Computed values

Task: estimate the PBE0-D3(BJ)//ωB97X-D3(BJ) result for the loss of Cl⁻ from MgClI on gas-phase electron attachment to leave neutral MgI (remark: not checked against measurements).
Answer: thermochemical threshold energy at 0 K 1.05 eV

Task: estimate the r2SCAN-D4//ωB97X-D3(BJ) result for the gas-phase electron-impact dissociative ionization e + IrF3(OH) → IrF3⁺ + OH + 2e (remark: not checked against measurements; includes a large, rough spin-orbit shift; a ground state's spin is unsure).
Answer: thermochemical threshold energy at 0 K 14.21 eV